DFT results

Q: What does LDA give for Mo₅Ge₃ [I4/mcm]?
A: The average DOS within approximately ±0.4 eV of the Fermi level is 0.673 states/eV per atom.

Task: estimate the PBEsol result for TaAl₂C₂ [C2/m] (ordered C2/m structure).
Answer: average DOS within approximately ±0.4 eV of the Fermi level 0.307 states/eV per atom, Hill-averaged shear modulus G_H 83.73 GPa, Hill-averaged Young's modulus 218.7 GPa, highest Gamma-point phonon wavenumber of the calculated cell 707.1 cm-1, energy relative to the C2/c ordering 3.546 meV atom⁻¹ and Poisson's ratio (Hill) 0.306